First-principles data

Within BEEF-vdW, the (110) surface of BaZrF6 in Cmme (9.5 Å film) (remark: doubtful: it includes the strain energy of another functional's geometry) is found to have a surface energy per unit area of 0.27 J/m2. Within BLYP, the (100) surface of FePd3 in I4/mmm (5.8 Å film) (remark: doubtful: it includes the strain energy of another functional's geometry) is found to have a surface energy per unit area of 1.17 J/m2. HfPbO3 (110) in #12 (14.9 Å slab) was studied in BEEF-vdW (remark: doubtful: it includes the strain energy of another functional's geometry), where its surface energy per unit area equals 0.61 J/m2. Within PET-OMAD-S (machine-learned potential), the (110) surface of Y3Zn2Ga in P4/mmm (5.0 Å film) is found to have a surface energy per unit area of 1.07 J/m2. Ga4CoIrSc2 (010) in #38 (4.1 Å slab) was studied in GGA-PBEsol, where its surface energy per unit area equals 1.73 J/m2. Within MACE-MPA-0 (machine-learned potential), Al2NiRhLa (100) in #129 (6.4 Å slab) is found to have a surface energy per unit area of 1.20 J/m2. TiZr2O6 (100) in #136 (9.5 Å slab) was studied in rigid-ion Morse (force field), where its surface energy per unit area equals 2.29 J/m2. Within LDA, BiTeS (110) in #12 (12.3 Å slab) (remark: doubtful: it includes the strain energy of another functional's geometry) is found to have a surface energy per unit area of 0.39 J/m2.